DFT results

crystal  space group  system  theory  VBM depth below vacuum [eV]
titanium(IV) oxide (TiO2)  -  (001)-oriented film, thickness of about 14 Å, with substitution of the outermost O by S  SCAN  7.49
BiSbTe3  R-3m  2D sheet, thickness of 2 layers  r2SCAN+D3(BJ)  4.94